DFT results

Calculations on MgO (100) grown on Mg2Si (110) with r2SCAN+rVV10 with HSE06 band edges yield a VBO (MgO − Mg2Si) of -3.34 eV and a CBO (MgO − Mg2Si) of 2.81 eV.
With r2SCAN, we obtain for La3Ti4O12 (space group Pmm2, orthorhombic) a density of 5.64 g/cm3, a formation energy with respect to competing phases of 24 meV/atom, an E_coh of 6.96 eV/atom and a total density of states (TDOS) at EF of 0.28 per eV per atom.
With r2SCAN, we obtain for S solute in Cu at 750 K a grain-boundary segregation free energy ΔG_seg of -0.939 eV, a minimum segregation energy of -1.27 eV and a volume misfit of the solute atom of 3.91 Å³.
With r2SCAN+rVV10 with HSE06 band edges, we obtain for SiO2 (001) [P41212] grown on Bi2Se3 (0001) a VBO (SiO2 − Bi2Se3) of -3.18 eV and a CBO (SiO2 − Bi2Se3) of 4.16 eV.
With r2SCAN+rVV10, we obtain for SnSe2 (0001) grown on ZrSe2 (0001) a work of separation of 0.305 J/m², a shortest interfacial contact distance of 3.79 Å and an interface dipole potential step ΔV of -0.0473 eV.
With r2SCAN+rVV10 with HSE06 band edges, we obtain for BaSe (100) grown on ScVO4 (110) a VBO (BaSe − ScVO4) of 3.50 eV and a CBO (BaSe − ScVO4) of 2.03 eV.
With r2SCAN+rVV10 with HSE06 band edges, we obtain for Nb (100) on top of BaHCl (001) (remark: this method failed a lab check: a barrier's change between two metals on one substrate) an n-type Schottky barrier height of 0.748 eV and a p-type Schottky barrier height of 3.69 eV.
Calculations on ZnO (0001)A grown on MoSe2 (0001) with r2SCAN+rVV10 with HSE06 band edges yield a VBO (ZnO − MoSe2) of -0.367 eV and a CBO (ZnO − MoSe2) of 0.754 eV.
Calculations on LiF (100) grown on AgAuF4 (100) with r2SCAN+rVV10 with HSE06 band edges yield a VBO (LiF − AgAuF4) of -1.94 eV and a CBO (LiF − AgAuF4) of 7.61 eV.
With r2SCAN+rVV10, we obtain for GaS (0001) grown on In6WO12 (12-3-1), lattice match 2 a work of separation of 0.455 J/m², a shortest interfacial contact distance of 3.01 Å and an interface dipole potential step ΔV of -0.547 eV.
With r2SCAN+rVV10, we obtain for Pt (111) grown on cubic ZnS (111)A, lattice match 3 a shortest interfacial contact distance of 2.21 Å and an interface dipole potential step ΔV of 0.0161 eV.
With r2SCAN+rVV10 with HSE06 band edges, we obtain for MgO (100) grown on BaZrO3 (100) a VBO (MgO − BaZrO3) of 0.255 eV and a CBO (MgO − BaZrO3) of 2.27 eV.
Calculations on RuO2 (100) grown on AlTaO4 (010) with r2SCAN+rVV10 yield a shortest interfacial contact distance of 1.81 Å and an interface dipole potential step ΔV of -0.0585 eV.
Calculations on CrSi2 (10-10) grown on rhombohedral GeTe (11-20) with r2SCAN+rVV10 yield a shortest interfacial contact distance of 2.45 Å.
Calculations on HoRh (110) grown on CdF2 (111) with r2SCAN+rVV10 yield a shortest interfacial contact distance of 2.20 Å and an interface dipole potential step ΔV of -0.548 eV.
Calculations on In3Sn4O12 (space group R3, rhombohedral) with r2SCAN yield a ΔEf of -1.76 eV/atom.
Calculations on DyScRu2Os2Si2C2 (space group Amm2, orthorhombic) (partner: Cu(001), face: (1 0 0)) with r2SCAN+rVV10 yield a r2SCAN+rVV10 work of adhesion Wad with Cu(001) of 3.78 J/m².
With r2SCAN+rVV10, we obtain for I41/amd ZrSiO4(100) on Fm-3m CaF2(111) a work of separation of 0.972 J/m², a shortest interfacial contact distance of 2.06 Å and an interface dipole potential step ΔV of 0.822 eV.
Calculations on TiAl3 (101) grown on SnO2 (101) with r2SCAN+rVV10 (remark: this method failed a lab check: work of separation) yield a work of separation of 3.99 J/m².
With r2SCAN+rVV10 with HSE06 band edges, we obtain for Ta2O5 (100) grown on CuInSe2 (101) a VBO (Ta2O5 − CuInSe2) of -3.51 eV and a CBO (Ta2O5 − CuInSe2) of 0.438 eV.
Calculations on Fm-3m Li2O(111) on R-3m Ba3As2O8(0001) with r2SCAN+rVV10 yield a work of separation of 0.777 J/m², a shortest interfacial contact distance of 1.90 Å and an interface dipole potential step ΔV of 1.35 eV.
Calculations on MnHf3N4 (space group Pm-3m, cubic) with r2SCAN yield a bulk modulus B of 260 GPa.
With r2SCAN+rVV10 with HSE06 band edges, we obtain for Fm-3m Li2Te(110) on Pm-3m TlCl(110) a VBO (Li2Te − TlCl) of 1.62 eV and a CBO (Li2Te − TlCl) of 2.28 eV.
With r2SCAN+rVV10, we obtain for Cs (110) grown on Nb3B4 (001) a work of separation of 0.699 J/m², a shortest interfacial contact distance of 3.56 Å and a contact potential difference of -1.91 eV.
With r2SCAN+rVV10 with HSE06 band edges, we obtain for monolayer SnSe on Au(111) (remark: this method failed a lab check: a barrier's change between two contacts, against spectra) an n-type Schottky barrier height of 1.06 eV and a p-type Schottky barrier height of 0.482 eV.
With r2SCAN+rVV10, we obtain for Pt (111) grown on cubic ZrO2 (111) a shortest interfacial contact distance of 2.15 Å and an interface dipole potential step ΔV of 0.548 eV.
Calculations on Hf2B3 (space group Cmcm, orthorhombic) with r2SCAN yield a modulus of elasticity in shear of 214 GPa and a Young's modulus of 490 GPa.
With r2SCAN+rVV10, we obtain for Im-3m K(111) on P4/mmm NbIr(101), fit 2 a work of separation of 1.17 J/m², a shortest interfacial contact distance of 3.17 Å and a contact potential difference of -2.09 eV.
Calculations on Pm-3m BaZrO3(110) on Pbam Bi2Al4O9(100) with r2SCAN+rVV10 yield a work of separation of 1.06 J/m², a shortest interfacial contact distance of 2.36 Å and an interface dipole potential step ΔV of 1.33 eV.
With PBEsol, we obtain for Ho3Pt2Al4 (space group P-6) a ΔEf of -0.93 eV/atom.
Calculations on P63/mmc Ti2AlC(0001) on Pmc21 InGaN2(100) [wurtzite (11-20)] with r2SCAN+rVV10 (remark: this method failed a lab check: work of separation) yield a work of separation of 4.32 J/m².
With r2SCAN+rVV10, we obtain for cubic CuI (100) grown on CuGaO2 (01-12) a work of separation of 0.459 J/m², a shortest interfacial contact distance of 2.03 Å and an interface dipole potential step ΔV of 1.06 eV.